* polar o-phase (Pca21) HfO2 (001) film with 6 layers of metal ions and vacuum on both sides, polar axis c, 1×2 cell, with 2 × (OH⁻ added on the positive face and H⁺ added on the negative face), doped with 1 Si for Hf per 52 Å² cell, dopants in the middle layers: r²SCAN+rVV10 (remark: not checked against measurements) solution energy (taking up α-cristobalite and giving off monoclinic HfO2) 1.420 eV per Si